| compound | space group | case | theory | remark | result |
|---|---|---|---|---|---|
| ScCoSi | P4/nmm | - | HSE06 hybrid DFT | - | calculated band gap 0.00 eV |
| Ag2Au3 | C2/m, #12 | (001) biaxial strain, ε = +1.2% | EAM (force field) | without LO-TO splitting | highest zone-center phonon frequency 154 cm-1 |
| Al3InN3P | Amm2, #38 | - | GGA-PBEsol | - | density 4.079 g/cm³; mean distance to the nearest neighbour 2.026 Å; lattice constant a 3.289 Å; lattice constant b 6.989 Å; lattice constant c 9.520 Å; mean distance from the In site to its 4 nearest neighbours 2.251 Å |
| ZrSe2Cl2 | C2/m, #12 | - | rev-vdW-DF2 | - | hole mass (harmonic mean over directions) 1.031 m_e |
| Sc2CS | R3m, #160 | - | SevenNet-0 (machine-learned potential) | - | volume 15.2 Å³/atom |
| BiPtBaO6 | P312, #149 | under uniaxial strain of +1% in the [11-20] direction, other dimensions fixed | MACE-MPA-0 (machine-learned potential) | - | lowest optical phonon at the zone centre (negative if imaginary) 72.84 cm⁻¹ |
| IrCaKH6 | F-43m, #216 | - | GGA-PBEsol | - | static dielectric constant 9.9 |
| CuRhAl2 | P4/mmm | - | DFT-LDA | doubtful: the cell and its end members may not have kept one structure | energy of mixing from RhAl and CuAl in the Pm-3m structure -23.60 meV/atom |
| orthorhombic NiGe | Pnma | -3% biaxial strain in the (001) plane, other dimensions held | GGA-PBEsol | without LO-TO splitting | highest zone-center phonon frequency 313 cm-1 |
| RhTi6Te2 | P-62m, #189 | - | PET-OMat-S (machine-learned potential) | - | bulk modulus 113 GPa |
| rock salt PbSe | Fm-3m, #225 | applied [110]–[001] shear of +2.25% | DFT-LDA | - | lowest optical phonon at the zone centre (negative if imaginary) 61.92 cm⁻¹ |
| Al5P2AsN2 | I-4m2 | at 3 GPa | DFT-LDA | - | volume 15.3 Å³/atom |